Calculated properties

the reaction CH3CH2OH* → CH3CH2O* + H* on Rh(111) precovered with 1.9 (EtCp) per nm² (1.57 nm² cell) was studied in harmonic transition-state theory on RPBE//rev-vdW-DF2 (remark: the reactant is unbound in this method, so this means little), where its log10(k1/s⁻¹), forward step, T = 200 °C equals 4.0, its log10(k1/s⁻¹), forward step, T = 300 °C equals 5.4 and its log10(k1/s⁻¹), forward step, T = 400 °C equals 6.4.
Within harmonic transition-state theory on RPBE//rev-vdW-DF2, *HCOOH → *HCOO + *H on CO*-precovered Ru(0001), 5.9 CO* nm⁻² (A = 1.02 nm²) (remark: the reactant is unbound in this method, so this means little) is found to have a log10(k1/s⁻¹), forward step, T = 200 °C of 13.0, a log10(k1/s⁻¹), forward step, T = 300 °C of 13.1 and a log10(k1/s⁻¹), forward step, T = 400 °C of 13.1.
bond scission in CH3OH* to give CH3* and OH* on Mo(110) with a pre-existing CO adlayer of density 7.1 nm⁻² (A = 1.12 nm²) was studied in harmonic transition-state theory on r2SCAN+rVV10//rev-vdW-DF2 (remark: the same calculation in rev-vdW-DF2 missed its lab check on clean surfaces' barriers; a lower path, on which other bonds change too, may exist), where its log10(k1/s⁻¹), forward step, T = 200 °C equals 2.2, its log10(k1/s⁻¹), forward step, T = 300 °C equals 4.3, its log10(k1/s⁻¹), forward step, T = 400 °C equals 5.8 and its log10 kb (s⁻¹ per site, unit coverages) at 300 °C equals -9.8.
Within harmonic transition-state theory on rev-vdW-DF2, the reaction cyclo[C(CH3)(SiH2)CHCHCHCH]* → cyclo[C(CH3)(SiH)CHCHCHCH]* + H* on Si-terminated ZrSi2(021) (axes c < a < b) (remark: this method missed its lab check on barriers; the barrier may be too low, as DFT didn't follow the whole path) is found to have a log10(k1/s⁻¹), forward step, T = 200 °C of 9.0, a log10(k1/s⁻¹), forward step, T = 300 °C of 10.0, a log10(k1/s⁻¹), forward step, T = 400 °C of 10.7 and a log10 kb (s⁻¹ per site, unit coverages) at 300 °C of 7.9.